Simulation summary

## tetragonal ZrW4Mo5 (P4/mmm, tetragonal)
r2SCAN+SOC results
formation energy: 0.0 eV per atom

## tetragonal ordered In2.5Ga0.5S4 (I-4, tetragonal), neutral native Ga interstitial (Ga_i), 28-site supercell, all Δμ = 0 relative to the elemental phases
PET-MAD-S 1.6 (machine-learned potential) results
formation energy: 0.6 eV

## tetragonal Ti2Au (I4/mmm, tetragonal)
vdW-DF-cx results
N(E) within ~0.2 eV of EF: 0.512 states/eV per atom
mean magnitude of the group velocity on the Fermi surface: 3.760 10⁵ m/s

## (110)-oriented triclinic Ca3SiO4Br2 surface (P-1, triclinic), 8.8 Å thin film
GAM results
electron affinity (EA): 2.3 eV

## Sr2Mg3GaSn4 (P-4m2), neutral Sr-on-Mg antisite (5-fold site), 30-atom cell
MGGAC results
N(E) within ~0.4 eV of EF: 0.201 states/eV per atom

## tetragonal Ni5Cu (P4/mmm, tetragonal)
PBEsol+DMFT results
highest long-lived on-site d-electron moment in the paramagnetic (PM) phase: 0.324 μB
largest instantaneous d-shell moment m_inst: 1.042 μB
m*/m_band: 2.234

## (101)-oriented tetragonal Ta2VMo3 surface (P4/mmm, tetragonal), 11.9 Å thin film
r2SCAN meta-GGA results
mean NN distance: 2.640 Å
slab thickness between the outermost nuclei: 10.68 Å
minimum nearest-neighbour distance: 2.468 Å

## tetragonal Ta5Mo4Fe (P4/mmm, tetragonal), neutral missing Fe atom (VFe), 40 atoms per supercell
DFT (PBEsol) results
remark: doubtful
M_tot per cell: 0.726 μB